DFT results

When a C atom (in CH3AlCl; bonded to 3 H and Al) of the adsorbed product of the step O-H* + AlMe2Cl → O-AlMeCl* + CH4 on hydroxylated monoclinic ZrO$_2$ ($\bar{1}$11) facet with 4.5 μ-OH groups per nm² (surface concentration Γ = 0.75 nm⁻²) is calculated with r²SCAN ΔSCF on r²SCAN+rVV10 geometries (remark: not checked against measurements; the product may have lower forms), the C 1s binding energy shift relative to C bonded to 3 H and Al in gas-phase AlMe2Cl is -1.70 eV, the initial-state C 1s core-level binding-energy shift (reference: C bonded to 3 H and Al in gaseous AlMe2Cl) is -0.55 eV and the screening contribution to the C 1s CLS relative to gas-phase DMACl (C bonded to 3 H and Al) is -1.15 eV.
When a C atom (bonded to 3 H and C; one of 4 alike) of intact adsorbed Hf(NEtMe)4 on clean C54-TiSi$_2$(001) (surface concentration Γ = 0.64 nm⁻²) is calculated with r²SCAN ΔSCF on r²SCAN+rVV10 geometries (remark: not checked against measurements; the thin slab distorts; the surface is metastable, as it has a lower form; the hole is probably overscreened in this small cell), the core-level C 1s binding-energy shift (relative to C bonded to 3 H and C in gaseous Hf(NEtMe)4, after adding the adsorbate-free surface's work function) is -0.79 eV and the final-state (screening) part of the C 1s shift (relative to C bonded to 3 H and C in gaseous Hf(NEtMe)4, after adding the adsorbate-free surface's work function) is -1.61 eV.
We ran r²SCAN ΔSCF on r²SCAN+rVV10 geometries on a C atom (in C6H5S; bonded to H and 2 C, and to Co of the surface; C-C 1.43 to 1.44 Å, C-surface Co 2.32 Å; one of 2 alike) of reacted PhSH (split into C6H5S (on Co) and H (on Co)) on bare Co(0001) slab (surface concentration Γ = 1.19 nm⁻²) (remark: not checked against measurements; other products may be lower) and found that its core-level C 1s binding-energy shift (relative to C bonded to H and 2 C in gaseous PhSH, C-C 1.39 to 1.40 Å, after adding the adsorbate-free surface's work function) is -0.58 eV, its initial-state part of the C 1s shift (relative to C bonded to H and 2 C in gaseous PhSH, C-C 1.39 to 1.40 Å, after adding the adsorbate-free surface's work function) is 2.18 eV and its final-state (screening) part of the C 1s shift (relative to C bonded to H and 2 C in gaseous PhSH, C-C 1.39 to 1.40 Å, after adding the adsorbate-free surface's work function) is -2.76 eV.
When a C atom (bonded to 1 H at 1.10 Å and 3 Si at 1.81 to 1.84 Å; bonded to the added H; 0.7 Å into the 4H-SiC from the interface) at interstitial H (charge -1; 1.7 Å into the 4H-SiC from the interface) in a stack of SiO$_2$/4H-SiC(1$\bar{1}$00) is calculated with HSE06 ΔSCF (remark: atoms' shifts narrowly missed their lab check; one small model of the interface), the C 1s binding energy minus its average over interior sites of the 4H-SiC without the defect is -0.82 eV.
When a C atom (bonded to 3 H and C; one of 2 alike) of intact adsorbed iPrOH on clean Si$_{0.5}$Ge$_{0.5}$(100)-p(2×2) with buckled dimers (surface concentration Γ = 0.82 nm⁻²) is calculated with PBEsol ΔSCF on r²SCAN+rVV10 geometries (remark: not checked against measurements; one random arrangement of the alloy), the C 1s core-level shift (CLS) relative to C bonded to 3 H and C in gas-phase iPrOH, averaged over 2 such atoms is -0.61 eV.
When a C atom (bonded to 3 H and N; one of 2 alike) of intact adsorbed HNMe2 on pristine β-Si$_3$N$_4$(10$\bar{1}$0) (surface concentration Γ = 0.76 nm⁻²) is calculated with r²SCAN ΔSCF on r²SCAN+rVV10 geometries (remark: not checked against measurements; a bond of the surface opens), the ΔBE C 1s vs. HNMe2(g), C bonded to 3 H and N is 1.35 eV, the initial-state part of the C 1s shift (relative to C bonded to 3 H and N in gaseous HNMe2) is 2.55 eV and the final-state (screening) part of the C 1s shift (relative to C bonded to 3 H and N in gaseous HNMe2) is -1.20 eV.
When a C atom (bonded to 2 H and 2 C) of intact adsorbed EtCOOH on pristine (101) facet of anatase TiO$_2$ (surface concentration Γ = 0.86 nm⁻²) is calculated with HSE06 ΔSCF on r²SCAN+rVV10 geometries (remark: not checked against measurements), the core-level C 1s binding-energy shift (relative to C bonded to 2 H and 2 C in gaseous EtCOOH) is -0.26 eV.
When a C atom (in C5HF6O2; bonded to 3 F and C; one of 2 alike) of reacted hexafluoroacetylacetone (enol) (split into C5HF6O2 (on Sn) and H (on O)) on clean rutile SnO$_2$(110) (surface concentration Γ = 0.78 nm⁻²) is calculated with r²SCAN ΔSCF on r²SCAN+rVV10 geometries (remark: not checked against measurements; other products may be lower), the C 1s binding energy shift referenced to gas-phase 1,1,1,5,5,5-hexafluoro-2,4-pentanedione (C bonded to 3 F and C), mean over 2 such atoms is -0.93 eV, the initial-state part of the C 1s shift (relative to C bonded to 3 F and C in gaseous Hhfac, a mean over 2 such atoms) is 0.25 eV and the final-state (screening) part of the C 1s shift (relative to C bonded to 3 F and C in gaseous Hhfac, a mean over 2 such atoms) is -1.18 eV.
We ran PBEsol ΔSCF on r²SCAN+rVV10 geometries on a C atom (in a molecule with no bond to the surface; bonded to 2 O and C) of intact adsorbed acetic acid on α-quartz SiO$_2$(0001) with a geminal silanol surface concentration of 9.7 × 10¹⁴ cm⁻² (surface concentration Γ = 0.70 nm⁻²) (remark: not checked against measurements; less sure, as electrons probably drifted into a level that the hole pulls down) and found that its ΔBE(C 1s) vs. C bonded to 2 O and C in AcOH(g) is 0.27 eV.
We ran HSE06 ΔSCF on r²SCAN+rVV10 geometries on a C atom (bonded to 3 H and Al; one of 2 alike) of intact adsorbed AlMe2Cl on fluorinated ($\bar{1}$11) face of monoclinic-phase HfO$_2$ carrying 18.3 fluorine atoms per square nanometer (surface concentration Γ = 0.76 nm⁻²) (remark: not checked against measurements; the surface is metastable, as it has a lower form; a bond of the surface opens) and found that its C 1s binding energy shift relative to C bonded to 3 H and Al in gas-phase AlMe2Cl is -1.04 eV.
We ran PBEsol ΔSCF on r²SCAN+rVV10 geometries on a C atom (bonded to 3 H and N; one of 8 alike) of intact adsorbed Hf(NMe2)4 on bare Al(111) slab (surface concentration Γ = 0.91 nm⁻²) (remark: not checked against measurements; the hole is probably overscreened in this small cell) and found that its core-level C 1s binding-energy shift (relative to C bonded to 3 H and N in gaseous Hf(NMe2)4, a mean over 8 such atoms, after adding the adsorbate-free surface's work function) is -1.04 eV.
When a C atom (bonded to 2 H, N and C; one of 4 alike) of intact adsorbed Zr(NEtMe)4 on NiSi(010) (clean surface, Pnma indexing, b = shortest axis) (surface concentration Γ = 0.44 nm⁻²) is calculated with r²SCAN ΔSCF on r²SCAN+rVV10 geometries (remark: not checked against measurements; the thin slab distorts; the surface is metastable, as it has a lower form; partly dissociated, with a bond stretched by over 18%; a charge-transfer final state, so the main line may lie higher), the core-level C 1s binding-energy shift (relative to C bonded to 2 H, N and C in gaseous Zr(NEtMe)4, after adding the adsorbate-free surface's work function) is 0.02 eV and the final-state (screening) part of the C 1s shift (relative to C bonded to 2 H, N and C in gaseous Zr(NEtMe)4, after adding the adsorbate-free surface's work function) is -1.45 eV.
We ran r²SCAN ΔSCF on r²SCAN+rVV10 geometries on a C atom (bonded to 3 H and C) of intact adsorbed RuCpEt(CO)2 on TiN(100) (clean surface) (surface concentration Γ = 0.86 nm⁻²) (remark: not checked against measurements; the hole is probably overscreened in this small cell) and found that its core-level C 1s binding-energy shift (relative to C bonded to 3 H and C in gaseous RuCpEt(CO)2, after adding the adsorbate-free surface's work function) is -1.87 eV and its final-state (screening) part of the C 1s shift (relative to C bonded to 3 H and C in gaseous RuCpEt(CO)2, after adding the adsorbate-free surface's work function) is -1.62 eV.
We ran r²SCAN ΔSCF on r²SCAN+rVV10 geometries on a C atom (in C2H5Zn; bonded to 3 H and C) of the adsorbed product of the step ZnEt2 → ZnEt* + Et* on W(110)-(2×1)-O (θ = 1/2, 3-fold hollow sites) (surface concentration Γ = 0.88 nm⁻²) (remark: not checked against measurements; the product may have lower forms) and found that its ΔBE (C 1s, adsorbate-free surface WF added) vs. C bonded to 3 H and C in DEZn gas is -1.05 eV, its initial-state part of the C 1s shift (relative to C bonded to 3 H and C in gaseous ZnEt2, after adding the adsorbate-free surface's work function) is 0.48 eV and its final-state (screening) part of the C 1s shift (relative to C bonded to 3 H and C in gaseous ZnEt2, after adding the adsorbate-free surface's work function) is -1.53 eV.
When a C atom (in C4H12NSi; bonded to 3 H and C; one of 2 alike) of the adsorbed product of the step O-H* + SiH2(NEt2)2 → O-SiH2(NEt2)* + HNEt2 on Ge(100)-(2×1), with one OH and one H on each dimer, and every OH on the same side of the row (coverage 0.78 per nm²) is calculated with HSE06 ΔSCF on r²SCAN+rVV10 geometries (remark: not checked against measurements; the product may have lower forms), the ΔE$_B$(C 1s) versus C bonded to 3 H and C in H2Si(NEt2)2 vapour is -0.57 eV.
We ran PBEsol ΔSCF on r²SCAN+rVV10 geometries on a C atom (in C2H5Zn; bonded to 3 H and C) of the adsorbed product of the step ZnEt2 → ZnEt* + Et* on bare Pd(111) slab (surface concentration Γ = 0.95 nm⁻²) (remark: not checked against measurements; the product may have lower forms) and found that its ΔBE (C 1s, adsorbate-free surface WF added) vs. C bonded to 3 H and C in DEZn gas is -1.14 eV.
When a C atom (bonded to 3 H and N; 2.3 Å above the adsorbate-free surface's top heavy atom) of intact adsorbed HfCp(NMe2)3 on pristine β-Ga$_2$O$_3$(010) (surface concentration Γ = 0.73 nm⁻²) is calculated with r²SCAN ΔSCF on r²SCAN+rVV10 geometries (remark: not checked against measurements; the surface is metastable, as it has a lower form; partly dissociated, with a bond stretched by over 18%; a bond of the surface opens), the carbon 1s binding energy relative to that of C bonded to 3 H and one N in cyclopentadienyl tris(dimethylamino)hafnium vapour is -0.25 eV, the C 1s BE shift (initial-state only, vs. C bound to 3 H and N in CpHf(NMe2)3 gas) is 0.83 eV and the C 1s binding energy shift due to final-state effects (reference: C attached to 3 H and one N in an isolated CpHf(NMe2)3 molecule) is -1.08 eV.
When a C atom (bonded to N and 3 C; one of 2 alike) of intact adsorbed W(NtBu)2(NMe2)2 on bare Ir(111) (coverage 0.63 per nm²) is calculated with RPBE ΔSCF on r²SCAN+rVV10 geometries (remark: not checked against measurements; a charge-transfer final state, so the main line may lie higher), the core-level C 1s binding-energy shift (relative to C bonded to N and 3 C in gaseous W(NtBu)2(NMe2)2, after adding the adsorbate-free surface's work function) is 0.58 eV.
We ran HSE06 ΔSCF on r²SCAN+rVV10 geometries on a C atom (in C3H9Si; bonded to 3 H and Si, and to Al of the surface) of the adsorbed product of the step SiMe3(NMe2) → SiMe3* + NMe2* on AlN(10$\bar{1}$0) (clean surface) (surface concentration Γ = 1.08 nm⁻²) (remark: not checked against measurements; the product may have lower forms) and found that its C 1s core-level shift (CLS) from the C site with 3 H and one Si as nearest neighbors in an isolated DMATMS molecule is 0.01 eV.
We ran r²SCAN ΔSCF on r²SCAN+rVV10 geometries on a C atom (in C5HF6O2; bonded to H and 2 C) of reacted hexafluoroacetylacetone (enol) (split into C5HF6O2 (on Zn) and H (on O)) on fluorinated hexagonal (wurtzite) ZnO(10$\bar{1}$0) with a surface F density of 11.9 nm⁻² (surface concentration Γ = 0.75 nm⁻²) (remark: not checked against measurements; the surface is metastable, as it has a lower form; other products may be lower) and found that its shift in carbon 1s binding energy from that of carbon bonded to hydrogen and 2 carbon atoms in hexafluoroacetylacetone vapour is -0.69 eV, its initial-state part of the C 1s shift (relative to C bonded to H and 2 C in gaseous Hhfac) is 0.63 eV and its final-state (screening) part of the C 1s shift (relative to C bonded to H and 2 C in gaseous Hhfac) is -1.32 eV.
We ran PBEsol ΔSCF on r²SCAN+rVV10 geometries on a C atom (bonded to 3 H and C; one of 2 alike) of intact adsorbed acetylacetone (enol) on am-Al$_2$O$_3$ with a surface F concentration of 7.2 at./nm² (surface concentration Γ = 0.90 nm⁻²) (remark: not checked against measurements; one small patch, and a learned potential made the glass; the surface is metastable, as it has a lower form) and found that its ΔBE(C 1s) relative to the C bonded to 3 H and C in gaseous acacH, average of 2 such atoms is 0.47 eV.
When a C atom (in C9H21O3Ti; bonded to H, O and 2 C; one of 3 alike) of the adsorbed product of the step O-H* + Ti(OiPr)4 → O-Ti(OiPr)3* + iPrOH on hydroxylated (111)-oriented slab of bixbyite In$_2$O$_3$ with 3.4 bridged OH groups per nm² (surface concentration Γ = 0.56 nm⁻²) is calculated with r²SCAN ΔSCF on r²SCAN+rVV10 geometries (remark: not checked against measurements; the product may have lower forms), the core-level C 1s binding-energy shift (relative to C bonded to H, O and 2 C in gaseous Ti(OiPr)4) is -0.93 eV, the initial-state part of the C 1s shift (relative to C bonded to H, O and 2 C in gaseous Ti(OiPr)4) is 0.11 eV and the final-state (screening) part of the C 1s shift (relative to C bonded to H, O and 2 C in gaseous Ti(OiPr)4) is -1.04 eV.
We ran RPBE ΔSCF on r²SCAN+rVV10 geometries on a C atom (bonded to 3 H and C; one of 6 alike) of intact adsorbed SiH2(NHtBu)2 on bare Mo(110) (coverage 0.65 per nm²) (remark: not checked against measurements; at best metastable, as a reacted form is lower) and found that its core-level C 1s binding-energy shift (relative to C bonded to 3 H and C in gaseous SiH2(NHtBu)2, after adding the adsorbate-free surface's work function) is -1.00 eV.
We ran HSE06 ΔSCF on r²SCAN+rVV10 geometries on a C atom (in C8H26HfN4; bonded to 3 H and N; C-N 1.46 Å) of reacted Hf(NMe2)4 (turned into C8H26HfN4 (with H2 from the slab, on O)) on am-Ta$_2$O$_5$ with a surface OH concentration of 4.7 per nm² (surface concentration Γ = 0.79 nm⁻²) (remark: not checked against measurements; one small patch, and a learned potential made the glass; the surface is metastable, as it has a lower form; other products may be lower) and found that its carbon 1s core-electron binding-energy shift relative to C bonded to 3 H and N in gaseous Hf(NMe2)4, averaged over 8 such atoms is -1.09 eV.